Computed values

formula; symmetry; method; result
SrEuSi2N4; I-4; r2SCAN; "mean Bader basin volume (Sr) 16.1 Å³; mean Bader basin volume (Eu) 17.8 Å³; mean Bader basin volume (Si) 3.3 Å³; mean Bader basin volume (N) 15.9 Å³"
AlTi3N4; Pm-3m; r2SCAN; "mean Bader basin volume (Al) 3.6 Å³; mean Bader basin volume (Ti) 7.5 Å³; mean Bader basin volume (N) 12.0 Å³"
C2H7CoO8P; P21/c; r²SCAN+U+rVV10; "mean Bader basin volume (Co) 9.3 Å³; mean Bader basin volume (H) 2.1 Å³; mean Bader basin volume (C) 6.2 Å³; mean Bader basin volume (P) 3.5 Å³; mean Bader basin volume (O) 14.7 Å³"
MgCuAl; Amm2; r2SCAN; "mean Bader basin volume (Mg) 6.3 Å³; mean Bader basin volume (Cu) 23.1 Å³; mean Bader basin volume (Al) 17.8 Å³"
copper germanium sulphide; Fdd2; r2SCAN; "mean Bader basin volume (Cu) 13.5 Å³; mean Bader basin volume (Ge) 13.7 Å³; mean Bader basin volume (S) 23.0 Å³"
LaGd3S6; P21/m; r2SCAN; "mean Bader basin volume (La) 20.9 Å³; mean Bader basin volume (Gd) 16.8 Å³; mean Bader basin volume (S) 29.3 Å³"
Er7FeI12; R-3; r²SCAN+rVV10; "mean Bader basin volume (Er) 17.8 Å³; mean Bader basin volume (Fe) 29.2 Å³; mean Bader basin volume (I) 45.9 Å³"
C8H5CrNO3; P21/c; r²SCAN+rVV10; "mean Bader basin volume (N) 14.8 Å³; mean Bader basin volume (H) 5.6 Å³; mean Bader basin volume (Cr) 8.9 Å³; mean Bader basin volume (C) 10.2 Å³; mean Bader basin volume (O) 19.5 Å³"